Calculated properties

tetragonal Rh<sub>2</sub>Zn<sub>2</sub>Si (P4/mbm) was studied in r²SCAN, where its minimum Rh–Si interatomic distance equals 2.28 Å and its first-neighbor distance r(Zn–Zn) equals 2.57 Å.
Within r²SCAN, Th3As2N2 (C2/m) is found to have a minimum Th–N interatomic distance of 2.34 Å and a minimum Th–As interatomic distance of 2.96 Å.
cubic PdCuZnGa (F-43m) was studied in r²SCAN, where its minimum Cu–Zn interatomic distance equals 2.60 Å, its minimum Pd–Ga interatomic distance equals 2.60 Å and its minimum Pd–Zn interatomic distance equals 2.60 Å.
Within r²SCAN, tetragonal Th<sub>2</sub>N<sub>2</sub>Po (I4/mmm) is found to have a minimum Th–N interatomic distance of 2.35 Å and a minimum Th–Po interatomic distance of 3.67 Å.
Within r²SCAN, tetragonal YMnRhGe<sub>2</sub> (I-4m2) is found to have a first-neighbor distance r(Ge–Ge) of 2.48 Å, a minimum Mn–Ge interatomic distance of 2.49 Å, a minimum Rh–Ge interatomic distance of 2.49 Å and a minimum Y–Ge interatomic distance of 3.11 Å.
Within r²SCAN, CaRuF6 (R-3) is found to have a minimum Ru–F interatomic distance of 1.92 Å and a minimum Ca–F interatomic distance of 2.26 Å.
Within r2SCAN+U+rVV10, monoclinic LiFe<sub>3</sub>Cl<sub>9</sub> (Cc) is found to have a minimum Fe–Cl interatomic distance of 2.13 Å and a minimum Li–Cl interatomic distance of 2.29 Å.
Within r²SCAN, monoclinic Na<sub>4</sub>AgPd<sub>3</sub>O<sub>8</sub> (C2/m) is found to have a minimum Pd–O interatomic distance of 2.03 Å, a minimum Ag–O interatomic distance of 2.14 Å and a minimum Na–O interatomic distance of 2.24 Å.
monoclinic ZnPu<sub>2</sub>F<sub>8</sub> (C2/m) was studied in r²SCAN, where its minimum Zn–F interatomic distance equals 1.91 Å and its minimum Pu–F interatomic distance equals 2.22 Å.
CdSnGe2Cl8 (P-1) was studied in r2SCAN+rVV10, where its minimum Ge–Cl interatomic distance equals 2.36 Å, its minimum Cd–Cl interatomic distance equals 2.56 Å and its minimum Sn–Cl interatomic distance equals 2.82 Å.
Within r2SCAN+rVV10, monoclinic C<sub>4</sub>H<sub>3</sub>NO<sub>3</sub> (P2<sub>1</sub>/c) is found to have a minimum H–N interatomic distance of 1.03 Å, a minimum C–H interatomic distance of 1.08 Å and a minimum C–O interatomic distance of 1.21 Å.
Within r²SCAN, rhombohedral BaY(BO<sub>3</sub>)<sub>2</sub> (R-3) is found to have a minimum B–O interatomic distance of 1.37 Å, a minimum Y–O interatomic distance of 2.25 Å and a minimum Ba–O interatomic distance of 2.78 Å.
monoclinic C<sub>11</sub>H<sub>8</sub>BrHgI<sub>2</sub>N<sub>3</sub>O (C2/m) was studied in r2SCAN+rVV10, where its minimum N–H interatomic distance equals 1.02 Å, its minimum C–H interatomic distance equals 1.08 Å, its minimum C–O interatomic distance equals 1.22 Å, its minimum C–N interatomic distance equals 1.32 Å, its first-neighbor distance r(C–C) equals 1.38 Å and its minimum C–Br interatomic distance equals 1.90 Å.
CaAl2Si3O10·2H2O (Cc) was studied in r²SCAN, where its minimum H–O interatomic distance equals 0.97 Å, its minimum Si–O interatomic distance equals 1.61 Å, its minimum Al–O interatomic distance equals 1.74 Å and its minimum Ca–O interatomic distance equals 2.29 Å.
Within r2SCAN+U+rVV10, monoclinic (NH<sub>4</sub>)<sub>2</sub>Cu<sub>3</sub>(PO<sub>3</sub>F)<sub>4</sub> (P2<sub>1</sub>/c) is found to have a minimum N–H interatomic distance of 1.03 Å, a minimum P–O interatomic distance of 1.49 Å, a minimum P–F interatomic distance of 1.56 Å and a minimum Cu–O interatomic distance of 1.88 Å.
Within r²SCAN, hexagonal Hf<sub>6</sub>WBi<sub>2</sub> (P-62m) is found to have a minimum Hf–W interatomic distance of 2.70 Å and a minimum Hf–Bi interatomic distance of 3.03 Å.
Within r2SCAN+rVV10, MgZnSnSe4 (I-4) is found to have a minimum Zn–Se interatomic distance of 2.46 Å, a minimum Sn–Se interatomic distance of 2.54 Å and a minimum Mg–Se interatomic distance of 2.58 Å.
monoclinic Y<sub>6</sub>Sn<sub>2</sub>SbSe<sub>3</sub> (C2/m) was studied in r2SCAN+rVV10, where its minimum Y–Se interatomic distance equals 2.97 Å, its minimum Y–Sn interatomic distance equals 2.99 Å and its minimum Y–Sb interatomic distance equals 3.03 Å.
C18H16ClN2OP (P-1) was studied in r2SCAN+rVV10, where its minimum H–N interatomic distance equals 1.02 Å, its minimum C–H interatomic distance equals 1.08 Å, its minimum C–N interatomic distance equals 1.33 Å, its first-neighbor distance r(C–C) equals 1.38 Å, its minimum P–O interatomic distance equals 1.50 Å and its minimum C–Cl interatomic distance equals 1.73 Å.
Within r²SCAN, tetragonal ThPtSi (I4<sub>1</sub>md) is found to have a minimum Pt–Si interatomic distance of 2.42 Å and a minimum Th–Si interatomic distance of 3.18 Å.
Within r2SCAN+rVV10, K3ErBi2S6 (C2/m) is found to have a minimum Er–S interatomic distance of 2.74 Å, a minimum Bi–S interatomic distance of 2.83 Å and a minimum K–S interatomic distance of 3.14 Å.
Within r²SCAN, cubic TiMo<sub>3</sub>N<sub>4</sub> (Pm-3m) is found to have a minimum Mo–N interatomic distance of 2.16 Å and a minimum Ti–N interatomic distance of 2.16 Å.
Ag12Te6Se (R-3) was studied in r²SCAN, where its minimum Ag–Se interatomic distance equals 2.68 Å and its minimum Ag–Te interatomic distance equals 2.84 Å.
cubic BaSrMg<sub>2</sub> (Fm-3m) was studied in r²SCAN, where its minimum Ba–Mg interatomic distance equals 3.71 Å and its minimum Sr–Mg interatomic distance equals 3.71 Å.